Computed values

| crystal | space group | functional | result |
|---|---|---|---|
| LaH | Fm3̄m | r2SCAN+rVV10 | ħω_p (largest principal component) 4.13 eV; plasma frequency anisotropy (ωp,max − ωp,min) 0.00 eV |
| CuLiTe₂ | Pmm2 | r2SCAN+rVV10 | ħω_p (largest principal component) 8.12 eV; plasma frequency anisotropy (ωp,max − ωp,min) 6.64 eV |
| Y3Tl5 | Cmcm | r2SCAN+rVV10 | ħω_p (largest principal component) 3.31 eV; plasma frequency anisotropy (ωp,max − ωp,min) 0.29 eV |
| PbSr | Cmcm | r2SCAN+rVV10 | ħω_p (largest principal component) 3.55 eV; plasma frequency anisotropy (ωp,max − ωp,min) 1.51 eV |
| La3Si3Cl2 | C2/m | r2SCAN+rVV10 | ħω_p (largest principal component) 2.84 eV; intermediate plasma frequency ωp normalized to the smallest ωp 2.1 |
| Nb₃KS₆ | P3̄m1 | r2SCAN meta-GGA | ħω_p (largest principal component) 2.58 eV; a-axis plasma energy ħω_p 2.58 eV; b-axis plasma frequency 2.58 eV; root mean square Fermi velocity 3.34 10⁵ m/s; ρ × λ 42.7 10⁻¹⁶ Ω m²; ρλ along the best axis 28.6 10⁻¹⁶ Ω m² |
| PdTeSe | P3m1 | r2SCAN+rVV10 | ħω_p (largest principal component) 5.16 eV; mean plasma frequency ωp,∥ parallel to the layers 5.16 eV |
| Zn₅Sc₂ | P4/mbm | r2SCAN+rVV10 | ħω_p (largest principal component) 5.04 eV; plasma frequency anisotropy (ωp,max − ωp,min) 0.90 eV |
| Nb₂Te | P4/nmm | r2SCAN+rVV10 | ħω_p (largest principal component) 2.79 eV; plasma frequency anisotropy (ωp,max − ωp,min) 1.01 eV |
| Ga₃Y₂Ge₃ | Amm2 | r2SCAN+rVV10 | ħω_p (largest principal component) 5.94 eV; plasma frequency anisotropy (ωp,max − ωp,min) 2.76 eV |
| Al₁₁Hf₄Si | Pmmm | r2SCAN+rVV10 | ħω_p (largest principal component) 4.86 eV; plasma frequency anisotropy (ωp,max − ωp,min) 1.40 eV |
| In₃Pd₂ | P3̄m1 | r2SCAN+rVV10 | ħω_p (largest principal component) 6.27 eV; plasma frequency anisotropy (ωp,max − ωp,min) 1.45 eV |